compound, space group, system, functional, remark, result
alpha-quartz SiO2, P3221, "As on Si's site next to C on O's site, charge 0, spin 1/2, about C1 symmetry, nucleus: O with 1 Si at 1.61 Å and 1 As at 1.80 Å, 2.74 Å from the atom with the most spin", r²SCAN on HSE06 geometries, in a test radical the isotropic part was over 25% off the all-electron value, isotropic hyperfine parameter a for ¹⁷O -16.6 MHz; A_dip(¹⁷O) (A∥ = A_iso + 2A_dip) -5.89 MHz
baddeleyite-type HfO₂, -, "cobalt-on-hafnium substitution (CoHf), charge +1, spin 1, about C1 symmetry, nucleus: O with 1 Co at 1.83 Å and 2 Hf at 2.11 to 2.16 Å, 1.83 Å from the atom with the most spin", DD-PBE0 on HSE06 geometries, "a lower, rearranged state exists; the ground state is unsure", isotropic hyperfine parameter a for ¹⁷O -5.40 MHz; A_dip(¹⁷O) (A∥ = A_iso + 2A_dip) -8.25 MHz; CQ(¹⁷O) -6.75 MHz; Voronoi spin population of the atom 0.042 electrons
corundum (Al₂O₃), -, "carbon–hydrogen complex (C_O–Hᵢ), charge 0, spin 1/2, about C1 symmetry, nucleus: O with 4 Al at 1.84 to 2.04 Å, 2.59 Å from the atom with the most spin", PBEsol on HSE06 geometries, -, isotropic hyperfine parameter a for ¹⁷O -20.5 MHz; A_dip(¹⁷O) (A∥ = A_iso + 2A_dip) -7.64 MHz; CQ(¹⁷O) 2.03 MHz; Voronoi spin population of the atom 0.047 electrons